{"formula": "reaction Ru(Me-amd)2(CO)2(g) → Ru(s) + 2 C2H4(g) + 4 HCN(g) + 2 CO(g) + 3 H2(g)", "case": "Me-amd: N,N'-dimethylacetamidinate", "xc": "r²SCAN+rVV10//rev-vdW-DF2", "remark": "this method missed its lab check, putting depositions too far uphill", "Gibbs free energy of reaction at 400 °C and 1 bar partial pressure of each gas [eV]": -0.20}
{"formula": "the reaction 3 NiSi(s) + Ni(PF3)4(g) → 2/3 Ni5P4(s) + 2/3 NiP2(s) + 3 SiF4(g)", "xc": "rev-vdW-DF2", "remark": "this method missed its lab check, putting depositions too far uphill", "Gibbs free energy of reaction at 200 °C and 1 bar partial pressure of each gas [eV]": -10.24, "Gibbs free energy of reaction at 300 °C and 1 bar partial pressure of each gas [eV]": -10.48, "Gibbs free energy of reaction at 400 °C and 1 bar partial pressure of each gas [eV]": -10.72}